First-principles data

- (101)-oriented alpha-cristobalite SiO2 with 4.9 Q3 Si-OH surface sites per nm², band of the skeletal bend at CH bonded to two C and Ru (2 modes per cell) at the reacting site before the step O-Ru(C5H5)(CO)2* + H2O → O-Ru(OH)(CO)2* + CpH (earlier: RuCpEt(CO)2 binds at O-H and loses Et as C2H6), in-plane cell area of 1.6 nm²: r2SCAN+rVV10 fraction of the band's vibrational character from the assigned motion 59 %
- adsorbate-free Ru(0001), band of the rock of CH3 bonded to C (mixed with the O-C stretch of CH bonded to two C and O; the 2nd highest in wavenumber of 4 such; one mode per cell) at the reacting site after the step AlMe2(OiPr) → AlMe(OiPr)* + Me*, in-plane cell area of 1.0 nm²: r2SCAN+rVV10 (remark: the product may have lower forms) fraction of the band's vibrational character from the assigned motion 65 %